First-principles data

According to DFT-r2SCAN, Li6S4Zn in #186 has an electron effective mass of 0.37 m0.